We ran r²SCAN+rVV10 on WTiSiGe (space group Pmm2) (remark: doubtful: it includes the strain energy of another functional's geometry) and found that its ΔE_f is -0.19 eV/atom. When ordered ZrW0.5Mo1.5N3 (space group P312) is calculated with DFT (r2SCAN), the ΔE_f is -0.81 eV/atom. When In2GeCl2Br2 (space group Immm) is calculated with DFT (LDA) (remark: doubtful: it includes the strain energy of another functional's geometry), the ΔE_f is -0.83 eV/atom. When CuSc4AlTe8 (space group P-42m) is calculated with hybrid DFT (HSE06), the ΔE_f is -0.93 eV/atom. We ran DFT (r2SCAN) on Hf2N2Se (space group P-3m1) and found that its ΔE_f is -1.88 eV/atom. When Sr2Ir3Cu (space group R-3m) is calculated with SG4, the ΔE_f is -0.11 eV/atom. When KInSe (space group Cmcm) is calculated with DFT (LDA) (remark: doubtful: it includes the strain energy of another functional's geometry), the ΔE_f is -0.81 eV/atom. When Ge2MnSe4 (space group R-3m) is calculated with DFT (LDA) (remark: doubtful: it includes the strain energy of another functional's geometry), the ΔE_f is -0.25 eV/atom. We ran DFT (r2SCAN) on Lu2ScBiO6 (space group R3) and found that its ΔE_f is -3.15 eV/atom. We ran DFT-PBEsol on CsBa2O6At (space group R-3) and found that its ΔE_f is -1.67 eV/atom. When AgCuCdSiS4 (space group I-4) is calculated with MACE-MPA-0 (machine-learned potential), the ΔE_f is -0.48 eV/atom. We ran RPA@r²SCAN on V2Co (space group I4/mcm) and found that its ΔE_f is -0.05 eV/atom. When Ba2Sr2Li3AgAs4 (space group Imm2) is calculated with DFT-PBEsol, the ΔE_f is -0.96 eV/atom. When Cr2InB2 (space group Cmmm) is calculated with AM05 (remark: doubtful: it includes the strain energy of another functional's geometry), the ΔE_f is -0.22 eV/atom. We ran rVV10 on TiZrSnC (space group P63mc) and found that its ΔE_f is -0.71 eV/atom. We ran r²SCAN+D3(BJ)-ATM on ordered Cs0.5Rb1.5Te0.5Se0.5 (space group I212121) and found that its ΔE_f is -1.24 eV/atom. We ran r²SCAN+SOC on Ga3SbN3As (space group P3m1) and found that its ΔE_f is -0.11 eV/atom. We ran DFT-PBEsol on Ca3Bi2 (space group R-3) and found that its ΔE_f is -0.91 eV/atom. As measured, Ca3Bi2 (phase not stated) has a formation enthalpy of -528 kJ/mol. We ran DFT (LDA) on PdCu7 (space group Fm-3m) and found that its ΔE_f is -0.04 eV/atom. We ran PET-OMat-S (machine-learned potential) on In2GaAsBi2 (space group Cm) and found that its ΔE_f is 0.05 eV/atom. When Al2C (space group P-3m1) is calculated with DFT (LDA), the ΔE_f is -0.04 eV/atom. We ran SevenNet-0 (machine-learned potential) on Ru3Al2Si (space group P4/mmm) and found that its ΔE_f is -0.72 eV/atom. When ordered CaTe0.6S0.2Se0.2 (space group Cm) is calculated with SevenNet-0 (machine-learned potential), the ΔE_f is -1.80 eV/atom. When YHBrI (space group P63mc) is calculated with rVV10, the ΔE_f is -1.62 eV/atom. We ran PET-MAD-S 1.6 (machine-learned potential) on ScAgS2 (space group P-421m) and found that its ΔE_f is -1.43 eV/atom. We ran hybrid DFT (HSE06) on LaYMn2Ru2P4 (space group C222) and found that its ΔE_f is -0.75 eV/atom. We ran DFT (r2SCAN) on B7NSb6 (space group R3) and found that its ΔE_f is 0.39 eV/atom. When YCoAl2 (space group Cmcm) is calculated with DFT (LDA) (remark: doubtful: it includes the strain energy of another functional's geometry), the ΔE_f is -0.58 eV/atom. We ran BLYP on BaMg3Se4 (space group Pm-3m) (remark: doubtful: it includes the strain energy of another functional's geometry) and found that its ΔE_f is -1.34 eV/atom. When TaWMo2P4 (space group Pmm2) is calculated with DFT-PBEsol, the ΔE_f is -0.75 eV/atom. When NaIrS2 (space group P-3m1) is calculated with DFT (LDA) (remark: doubtful: it includes the strain energy of another functional's geometry), the ΔE_f is -0.83 eV/atom. When La3Al4Ge2 (space group P-62m) is calculated with hybrid DFT (HSE06) (remark: doubtful: it includes the strain energy of another functional's geometry), the ΔE_f is -0.67 eV/atom.